Computed values

r²SCAN run on Cs2CuAuCl2Br4 (I4/mmm), (100) surface, 14.9 Å film finished: ionisation energy = 6.02 eV
HSE03 run on AsCa2H(100) slab (P4/nmm), 8.7 Å film finished: ionisation energy = 3.20 eV
PBEsol run on MgCd3Te4 (Cm), (010) surface, 4.6 Å film finished: ionisation energy = 5.69 eV
HSE06 run on delta-AlLiO2(110) slab, 6.9 Å film finished: ionisation energy = 6.57 eV
r2SCAN+D3(BJ) run on Cd2ZnS2Te (P3m1), (11-20) surface, 10.4 Å film finished: ionisation energy = 5.42 eV
HISS run on Y2LuScO6 (P21/c), (010) surface, 10.9 Å film finished: ionisation energy = 6.95 eV
HSE06@PBE run on Al2Ge2O7(001) slab (C2/c), 4.6 Å film finished: ionisation energy = 7.90 eV
vdW-DF3-opt2 run on Nb2O3 (niobium oxide) (R-3), (10-11) surface, 12.5 Å film finished: ionisation energy = 4.77 eV